- Ti2SnSSe5 (P3m1): rVV10 B$_{0}$ 36 GPa
- Ti$_{3}$MnFe$_{2}$ intermetallic (P4/mmm, no. 123), P = 4 GPa: DFT-PBEsol (remark: without LO-TO splitting) highest optical phonon frequency at Γ 379 1/cm
- OsGaAl intermetallic (I4mm, no. 107): WC (remark: doubtful: the gap is so narrow that the bands may be crossed or inverted) calculated E$_{g}$^dir 1.187 eV
- PdAuIn intermetallic (Imma, no. 74), in the NiAuIn lattice: rVV10 mean density of states in a window of roughly ±0.2 eV centred on E$_{F}$ 0.349 states/eV per atom
- HfCuSi2 (P4/nmm): DFT-PBEsol lowest zone-center optical phonon frequency (negative if imaginary) 108.2 1/cm
- BaSrBiAsO6 (R3): DFT-PBEsol Debye temperature Θ$_{D}$ from the average sound velocity 230.5 K
- Mg$_{2}$Zn$_{2}$SeTe$_{3}$ (Cm, no. 8): DFT-HSE06 (remark: doubtful: it includes the strain energy of another functional's geometry) formation energy per atom -0.88 eV/atom
- silver rhodium telluride AgRhTe$_{2}$ (R$\bar{3}$m, no. 166): DFT-PBEsol ρ 7.259 g/cm3, mean nearest-neighbour distance 2.632 Å, lattice parameter along the a axis 3.948 Å, unit-cell edge length c 23.68 Å, avg. NN distance at the Ag site (2 neighbors) 2.632 Å